Simulation summary

The (121) surface of V4NiB4 [Immm] (no spin) was studied in DFT (PBEsol), where its surface energy equals 3.4 J/m².
the monoclinic Ti3Ru3AsP2 (31-1) surface [Cm, No. 8] was studied in r2SCAN+rVV10, where its surface energy equals 2.1 J/m².
cubic Ta3SiN4 [Pm-3m, No. 221] was studied in DFT (r2SCAN), where its bulk modulus equals 295 GPa.
Within phonons at Γ and the response to a field (r2SCAN+rVV10), orthorhombic LiGa6Si [Imm2, No. 44] is found to have a static permittivity, as AMSET was given it of 21.6 and a polar phonon's effective energy of 18 meV.
Within r2SCAN, from the Fermi surface, cubic TlMgGa4O8 [F-43m, No. 216] is found to have a mean plasma frequency of 2.20 eV.
Within r2SCAN+D4, the (0001) surface of AlGeS [R-3m] is found to have a surface energy of 0.1 J/m².
Within DFT (r2SCAN), tetragonal Nb2Cu [P4/nmm, No. 129] is found to have a net moment of 0.0 μB per atom.
trigonal LiLuMg18Se16S4 [P3m1, No. 156] (gap: G0W0, wavelength: 490, thickness: 500) was studied in DFT (r2SCAN), where its theoretical Kane energy of the transition across the least direct gap equals 0.02 eV.
tetragonal Sc4NbOs4Rh [P4/m, No. 83] was studied in DFT (r2SCAN), where its net moment equals 0.0 μB per atom.
hexagonal NbBe2C2 [P63/mmc, No. 194] was studied in DFT (r2SCAN), where its shear modulus equals 204 GPa and its Young's modulus equals 481 GPa.
Within DFT (r2SCAN), cubic Zr3Al3C [Fd-3m, No. 227] is found to have a volume of 17 Å³ per atom.
Within DFT (r2SCAN), hexagonal Ti4SiAs3 [P-6m2, No. 187] is found to have an energy of formation of -0.9 eV per atom.
Within r2SCAN+rVV10, cubic Mg4Ni4GeSb3 [P-43m, No. 215] is found to have a volume of 18 Å³ per atom.
the rhombohedral AlRhO3 (01-15) surface [R3m, No. 160] was studied in DFT (r2SCAN) (remark: may be polar), where its surface energy equals 1.8 J/m².
rhombohedral SrPbLa2Ni2Ru2O12 [R3, No. 146] (temperature: 300, mass of: Pb, mass: 87.6) was studied in Boltzmann equation in the hybrid HSE06, with Pb's mass set to 87.6 (remark: without scattering by spins), where its mean lattice thermal conductivity at 300 K by the Boltzmann equation in HSE06, with one element's mass changed equals 1.16 W/(m K), its lattice thermal conductivity in its best direction at 300 K by the Boltzmann equation in HSE06, with one element's mass changed equals 1.17 W/(m K), its lattice thermal conductivity in its worst direction at 300 K by the Boltzmann equation in HSE06, with one element's mass changed equals 1.14 W/(m K), its ratio of the best direction's lattice thermal conductivity to the worst's at 300 K by the Boltzmann equation in HSE06, with one element's mass changed equals 1.03, its mean lattice thermal conductivity with one isotope of each element at 300 K by the Boltzmann equation in HSE06, with one element's mass changed equals 1.17 W/(m K) and its lattice thermal conductivity along a at 300 K by the Boltzmann equation in HSE06, with one element's mass changed equals 1.17 W/(m K).
Within DFT (r2SCAN), tetragonal Hf2Pt2InAs [I-42d, No. 122] is found to have a density of 12.73 g/cm³, an energy above competing phases of 28 meV/atom and a cohesive energy of 5.90 eV/atom.
tetragonal PdGe2O6 [P42/mnm, No. 136] (temperature: 300, grain: 20) was studied in DFT (r2SCAN), where its lattice thermal conductivity along c at 300 K by the Boltzmann equation in r2SCAN equals 51.73 W/(m K).
orthorhombic Dy2Cu2Ge3 [Cmcm, No. 63] was studied in DFT (r2SCAN), where its bulk modulus equals 104 GPa.
tetragonal BaSr4Co2N4 [P4/ncc, No. 130] (temperature: 300) was studied in Boltzmann equation in PET-OMat, on a structure that the potential relaxed and DFT didn't, where its mean lattice thermal conductivity at 300 K by the Boltzmann equation in a learned potential equals 2.25 W/(m K), its lattice thermal conductivity in its best direction at 300 K by the Boltzmann equation in a learned potential equals 2.27 W/(m K), its lattice thermal conductivity in its worst direction at 300 K by the Boltzmann equation in a learned potential equals 2.22 W/(m K), its ratio of the best direction's lattice thermal conductivity to the worst's at 300 K by the Boltzmann equation in a learned potential equals 1.02, its mean lattice thermal conductivity with one isotope of each element at 300 K by the Boltzmann equation in a learned potential equals 2.26 W/(m K) and its mean width of the phonons, as a share of their frequency, at 300 K by the Boltzmann equation in a learned potential equals 3.01 %.
Within r2SCAN+rVV10, orthorhombic CsSi3As3 [Pmn21, No. 31] is found to have a shear modulus of 19 GPa and a Young's modulus of 47 GPa.
Within harmonic phonons in HSE06 (as a correction to r2SCAN's), orthorhombic VBO4 [C2221, No. 20] (remark: relaxed again to a volume 8% larger than its try's) is found to have a highest phonon at Γ without the LO shift by HSE06 of 1186 cm⁻¹, a most imaginary phonon (negative, or 0 if there is none) by HSE06 of -51 cm⁻¹, a lowest optical phonon at Γ (negative if imaginary) by HSE06 of -51 cm⁻¹, a lowest phonon among the waves that double the cell (negative if imaginary) by HSE06 of -18 cm⁻¹ and a top of the phonon spectrum by HSE06 of 1190 cm⁻¹.
trigonal ordered Sc0.25Al0.75N [P3m1, No. 156] (temperature: 300, grain: 20) was studied in hybrid DFT (HSE06), where its lattice thermal conductivity in its best direction at 300 K by the Boltzmann equation in HSE06 equals 96.15 W/(m K), its mean lattice thermal conductivity with one isotope of each element at 300 K by the Boltzmann equation in HSE06 equals 79.46 W/(m K), its share of the heat-carrying phonons' scattering that is by four-phonon collisions at 300 K by the Boltzmann equation in HSE06 equals 3.0 %, its free path beyond which half of the heat is carried at 300 K by the Boltzmann equation in HSE06 equals 67.1 nm, its lattice thermal conductivity along a at 300 K by the Boltzmann equation in HSE06 equals 96.15 W/(m K) and its lattice thermal conductivity along b at 300 K by the Boltzmann equation in HSE06 equals 96.15 W/(m K).
Within DFT (r2SCAN), rhombohedral Ca2Ni9Al8 [R-3m, No. 166] is found to have a volume of 14 Å³ per atom.
Within DFT (r2SCAN), Fe2IrAu5 [P4/mmm] is found to have a net moment of 0.0 μB per atom.
Sr2Rh5B4 [Fmmm] was studied in DFT (r2SCAN), where its net moment equals 0.0 μB per atom.
Nb3Au [Pm-3n] was studied in DFT (r2SCAN), where its shear modulus equals 70 GPa and its Young's modulus equals 187 GPa.
Within DFT (r2SCAN), rhombohedral NiMn4N5 [R-3m, No. 166] is found to have a largest atomic moment of 3.35 μB, a magnetisation of 0.00 T, a size of the spin polarisation at Fermi level of 0.00 % and a lead of parallel spins over the best other order of -99.2 meV per magnetic atom.
Within r2SCAN+rVV10, monoclinic LiCuAs3P [P21, No. 4] is found to have a density of 4.75 g/cm³, an energy above competing phases of 50 meV/atom and a cohesive energy of 3.28 eV/atom.
the orthorhombic La2BeO4 (011) surface [Pnma, No. 62] was studied in DFT (r2SCAN), where its surface energy equals 0.7 J/m².
orthorhombic K2SrBeI4Br2 [Cmc21, No. 36] was studied in hybrid DFT (HSE06), where its theoretical band gap equals 5.1 eV.
cubic Ba2AgBi [Fm-3m, No. 225] was studied in hybrid DFT (HSE06), where its theoretical least direct gap equals 0.76 eV.
α-TiNI [Pmmn] was studied in r2SCAN+rVV10, where its bulk modulus equals 48 GPa.